According to rev-vdW-DF2, a 3-atom Ru cluster on hydroxylated α-Al2O3(0001), with 15.3 bridging OH per nm² (lowest form found, unreacted with the surface) (remark: the same calculation in r2SCAN+rVV10 missed its lab check) has an energy per atom relative to the bulk metal of 4.02 eV and a binding energy per atom against free atoms (positive if bound) of 3.14 eV.
At the r²SCAN+rVV10//rev-vdW-DF2 level, MgCu2-type ScAl2 (remark: counts from a magnetic state of an element, which rev-vdW-DF2 finds nonmagnetic) shows a harmonic enthalpy of formation at 298 K of -0.542 eV/atom.
At the LAK ΔSCF on r²SCAN geometries level, the nearest metal to an H on metal at an O vacancy holding one H (charge +1) in amorphous Ga-Zn oxide (Ga:Zn = 1:2) (remark: not checked against measurements; a learned potential made the glass; some sites include a lasting rearrangement of the glass) shows a scatter (1σ) of the core-level Ga 2p binding-energy shift (over 4 sites where that is Ga) of 0.15 eV.
According to PBE0-D3(BJ)//ωB97X-D3(BJ), the electron-attachment-induced fragmentation of vapor-phase H2CN into CH2⁻ and neutral N (parent molecule: methaniminyl radical) (remark: not checked against measurements) has a thermochemical threshold energy at 0 K of 5.89 eV.
At the r²SCAN + Landauer transport level, the Σ3 (22-1)/(001)[1-10] asymmetric tilt grain boundary in rock-salt TiC (remark: this method missed its lab check on pure metals' clean boundaries) shows a specific resistance of 25.5 fΩ m², a mean electron reflection probability (incident from the (22-1) grain) of 89.5 %, a mean electron reflection probability (incident from the (001) grain) of 88.5 % and a Landauer conductance per area of 0.03484 ×10¹⁵ S/m².
According to PBE0-D3(BJ)//ωB97X-D3(BJ), electron-impact ion-pair formation from gas-phase WOI giving WI⁺ and O⁻ (remark: not checked against measurements) has a thermochemical threshold energy at 0 K of 13.53 eV.
At the ωB97M-V//ωB97X-D3(BJ) level, the gas-phase reaction Si(CH3)3(N(CH3)2) + Si(OOH)(OSiH3)3 → Si(CH3)3(OOSi(OSiH3)3) + HN(CH3)2 (second reactant: a molecular model of a hydroperoxide; surface modeled: silica) shows a Eckart tunneling factor at the highest transition state (100 °C) of 1, a Eckart tunneling factor at the highest transition state (200 °C) of 1, a Eckart tunneling factor at the highest transition state (300 °C) of 1 and a Eckart tunneling factor at the highest transition state (400 °C) of 1.
At the CCSD(T)//ωB97X-D3(BJ) level, the gas-phase dissociative ionization e⁻ + Mg(vinyl)Cl → MgCl⁺ + C2H3 + 2 e⁻ (remark: not checked against measurements) shows a thermochemical threshold energy at 0 K of 10.78 eV.
At the transition-state theory on HSE06-D3(BJ)//r²SCAN+rVV10 level, the reaction [C4H9O3P]H* + RuO4 → [C4H9O3P]ORuO2(OH)* at a full inhibitor layer of butylphosphonic acid (bound by BuPO3H2 + OH* → PC4H10O3* + H2O; 0.7 per nm²) on methyl-terminated amorphous SiO2 with residual OH (2.8 Si-CH3 and 1.4 OH per nm²), a model of SiOCH (1.45 nm² supercell, gas pressure 10 Pa) (remark: not checked against measurements; one patch of a glass that a learned potential made; the slab may have a lower form; with estimated vibrations) shows a log10 of the net rate per site in s⁻¹, ignoring competing reactions (150 °C) of -5.2, a log10 of the net rate per site in s⁻¹, ignoring competing reactions (250 °C) of -4.0 and a log10 of the net rate per site in s⁻¹, ignoring competing reactions (350 °C) of -3.2.
According to r²SCAN+rVV10, Si2Cl6 adsorbed on hydroxylated hexagonal La2O3(0001) with 10.0 OH per nm² (molecular adsorption, coverage 0.83 nm⁻²) (remark: not checked against measurements; one of several forms of this termination; the surface is metastable, as it has a lower form; at best metastable, as a reacted form is lower in r2SCAN+rVV10; a bond of the surface opens) has an adsorption energy (negative if bound) of -2.65 eV.
At the r2SCAN level, the recoil ejection of F from the surface of hydrogen-terminated silicon (100)-(2×1) with singly capped dimer atoms and 5.1 × 10¹⁴ cm⁻² of fluorine in place of hydrogen (momentum imparted along the outward normal to the topmost atom, F, held to the surface by 1 F-Si bond, 1.18 nm² surface cell at 0 K) shows a length of its F-Si bond to the surface (before the kick) of 1.61 Å and a Bader charge of the kicked F (before the kick) of -0.85 e.
At the r²SCAN+rVV10 level, one NH3 molecule in Si4O5N2 glass (transition state, bottleneck of one cell, ring atoms: 8 Si, 4 N and 4 O, center to nearest atom of unperturbed glass: 1.95 Å, shortest contact: 2.32 Å for H–O) (remark: a learned potential made the glass) shows a Bader charge of the molecule of 0.01 e, a longest bond length in the molecule of 1.018 Å, a largest displacement of an atom of the glass of 0.75 Å and a strain energy of the glass of 0.75 eV.
At the PBEsol level, wurtzite GaN co-doped with Mg (4.17% of cation sites) and Sn (4.17% of cation sites) (σ = 0, single SQS configuration, Ga44Mg2Sn2N48) (remark: not checked against measurements) shows a longitudinal sound speed along c at open circuit of 7.81 km/s.
According to r²SCAN+rVV10, the etch step *CuBr + *Br → CuBr2(g) (the Cu is an adatom, and takes Br from the terrace) on Cu(111) with 1.1×10¹⁴ cm⁻² Br adsorbed on the terrace (periodic surface cell, 0.88 nm² in area) (remark: not checked against measurements; a higher saddle may lie on the way) has an activation barrier of 0.11 eV and a reverse barrier (from the adsorbed products) of 0.15 eV.
According to transition-state theory on PBEsol with r²SCAN+rVV10's prefactor, a single Co atom adsorbed on Pt(111) (remark: the same calculation in r2SCAN+rVV10 missed its lab check on barriers) has a rate per path of hopping in the easiest direction (25 °C) of 1.1e+08 s⁻¹, a rate per path of hopping in the easiest direction (100 °C) of 6.7e+08 s⁻¹, a rate per path of hopping in the easiest direction (250 °C) of 5.3e+09 s⁻¹ and a rate per path of hopping in the easiest direction (400 °C) of 1.7e+10 s⁻¹.
At the r²SCAN+rVV10//rev-vdW-DF2 level, Al–acac bond cleavage (Al(acac)* → Al* + acac*) on the Co(0001) facet (acac: acetylacetonate) (remark: this method puts whole depositions too far uphill) shows a reaction energy (each species adsorbed separately) of 1.41 eV.